With r2SCAN+U, we obtain for FePO4 (P-42c) a shear modulus of 18 GPa and an E of 48 GPa. Calculations on tetragonal NiFe2O4 (P4122, no. 91) with r2SCAN+U yield a mean atomic volume of 10.4 Å^3/atom. With DFT-r2SCAN, we obtain for tetragonal KWN2 (I-42d, no. 122) a mean atomic volume of 18.6 Å^3/atom. Calculations on triclinic HgBeO2 (P1, no. 1) with r2SCAN+rVV10 yield a volumetric mass density of 8.21 g/cm^3, a ΔE vs. competing phases of 134 meV per atom and a cohesive energy of 4.18 eV/atom. With DFT-r2SCAN, we obtain for cubic La4H7 (P-43m, no. 215) a volumetric mass density of 5.15 g/cm^3, a ΔE vs. competing phases of 22 meV per atom, a cohesive energy of 3.60 eV/atom and a N(E_F) of 0.38 per eV per atom. With DFT-r2SCAN, we obtain for orthorhombic Zn3ZrS5 (Pmma, no. 51) a computed band-gap energy of 1.27 eV. Calculations on orthorhombic Zr9C (Cmmm, no. 65) with DFT-r2SCAN yield a volumetric mass density of 6.44 g/cm^3, a ΔE vs. competing phases of 46 meV per atom, a cohesive energy of 6.06 eV/atom and a N(E_F) of 0.63 per eV per atom. Calculations on monoclinic Tl4In2Se5 (P21/c, no. 14) with a learned potential, Reuss's bound at 300 K, on a structure that the potential relaxed and DFT didn't yield a MLIP-predicted bulk modulus (Reuss average) at 300 K of 24.3 GPa. Calculations on tetragonal NaBO2 (I-42d, no. 122) with DFT-r2SCAN yield a magnetization M of 0.00 μB/atom. With DFT-r2SCAN, we obtain for hexagonal Er2Fe14Co3 (P63/mmc, no. 194) a volumetric mass density of 8.42 g/cm^3, a ΔE vs. competing phases of 36 meV per atom and a N(E_F) of 0.54 per eV per atom. Calculations on triclinic Cu2FeRh3O7 (P-1, no. 2) with r2SCAN+U yield a shear modulus of 46 GPa and an E of 122 GPa. With DFT-r2SCAN, we obtain for MgSiO3 (Fddd) a magnetization M of 0.00 μB/atom. Calculations on rhombohedral YMg3AsP2 (R3m, no. 160) with r2SCAN+rVV10 yield a mean atomic volume of 20.9 Å^3/atom. With DFT-r2SCAN, we obtain for tetragonal Mn4Fe5 (P4/nmm, no. 129) (remark: the magnetic order is undecided) a magnetization M of 0.00 μB/atom. Calculations on Mn4IrPd3 (P4mm) with DFT-r2SCAN yield a shear modulus of 70 GPa and an E of 181 GPa. With r2SCAN+DMFT at 600 K, we obtain for Sr8Mo8O23 (I4/mmm) (double counting: following, bands: r2scan, kelvin: 600) a magnetic-ion contribution to the states at the poorer edge of the DMFT gap (0 if there is no gap or a wide band sets it) of 0.00 %.